First-principles data

Task: estimate the hybrid DFT (HSE06) result for ordered Mg1.5Zn0.5SiO4 (space group #8) (+1% axial strain in the [001] direction).
Answer: longest distance from Si to its first shell of neighbours 1.872 Å and mean transverse strain -0.246 %

Task: estimate the DFT (PBEsol) result for BaCuGe3 (space group #107).
Answer: lowest optical phonon at the zone centre (negative if imaginary) 100.2 cm⁻¹

Q: What does HSE06+D3(BJ) give for Hf2GeS4Se2 (space group #8) (-0.5% axial strain in the [010] direction)?
A: The lowest optical phonon at the zone centre (negative if imaginary) is 55.96 cm⁻¹.

Task: estimate the PET-MAD-S 1.6 (machine-learned potential) result for CaAl3Au4 (space group #123) (remark: without LO-TO splitting).
Answer: highest zone-center phonon 267 cm-1

Task: estimate the DFT (PBEsol) result for Co3PtSi4 (space group #146).
Answer: lowest optical phonon at the zone centre (negative if imaginary) 118.8 cm⁻¹, resistivity from phonons at 300 K (in the basal plane) 42.79 μΩ cm, resistivity from phonons at 300 K (along c) 38.42 μΩ cm, electron-phonon coupling constant λ 0.348 and electrons' mean free path at 300 K 4.463 nm

Task: estimate the SevenNet-0 (machine-learned potential) result for WTiN (space group #12) (remark: without LO-TO splitting).
Answer: highest zone-center phonon 571 cm-1

Task: estimate the DFT (r2SCAN) result for KInO2 (space group #33).
Answer: lowest optical phonon at the zone centre (negative if imaginary) 75.22 cm⁻¹

Q: What does DFT (r2SCAN) give for ordered Mg0.25Cd0.25Zn0.5Te (space group #38)?
A: The formation energy is -0.7 eV/atom.

Q: What does hybrid DFT (HSE06) give for ordered PbS0.4Se0.6 (space group #166)?
A: The calculated band gap is 0.8 eV.

Q: What does rigid-ion Morse (force field) give for Mg2ZrO4 (space group Pbam)?
A: The shear modulus (Hill average) is 63.35 GPa, the Young's modulus (Hill average) is 165.6 GPa, the Poisson's ratio (Hill average) is 0.307, the longitudinal speed of sound in a polycrystal is 7.394 km/s, the transverse speed of sound in a polycrystal is 3.901 km/s and the elastic Debye temperature is 573.3 K.

Task: estimate the DFT (LDA) result for ordered Mg0.8Zn0.2Se0.4Te0.6 (space group #160).
Answer: volume 29 Å³/atom

Q: What does DFT (r2SCAN) give for Rb3InP2 (space group #72) (remark: doubtful)?
A: The static dielectric constant is 12.

Q: What does rev-vdW-DF2 give for ordered Sn0.75Ge0.25S (space group #6)?
A: The hole mass (harmonic mean over directions) is 0.426 m_e.

Q: What does DFT (PBEsol) give for Ba2Ag5BiSe6 (space group #12)?
A: The formation energy is -0.7 eV/atom.

Q: What does hybrid DFT (HSE06) give for Li2Na2HfTe4 (space group #21)?
A: The electron effective mass is 1.21 m_e.

Q: What does DFT (r2SCAN) give for YFe2GeSi (space group #107) (remark: doubtful: it relaxed to a cell whose proportions differ from the given one's by over 8%)?
A: The formation energy is -0.5 eV/atom.

Q: What does vdW-DF-C09 give for IrPtRu2Ni4Si4 (space group #107)?
A: The magnetic moment is 0.0 μB/atom.

Task: estimate the N12-SX result for MgPt2Ga (space group #123).
Answer: density of states within about 0.2 eV of the Fermi level 0.189 states/eV per atom

Q: What does hybrid DFT (HSE06) give for NiAs-type SnCu?
A: The density of states within about 0.2 eV of the Fermi level is 0.259 states/eV per atom and the mean Fermi velocity is 13.49 10⁵ m/s.

Task: estimate the hybrid DFT (HSE06) result for NaLi3ZrSe4 (space group P-43m).
Answer: calculated band gap 3.7 eV

Q: What does DFT (PBEsol) give for SrYAu2Zn2 (space group #164)?
A: The resistivity at 300 K is 26 μΩ cm.

Task: estimate the DFT (PBEsol) result for Zr2InSn (space group #123).
Answer: volume 21 Å³/atom

Task: estimate the DFT (r2SCAN) result for La2AgCd3 (space group #187).
Answer: volume 26 Å³/atom

Q: What does DFT (PBEsol) give for NaAlSe2 (space group #140)?
A: The formation energy is -1.0 eV/atom.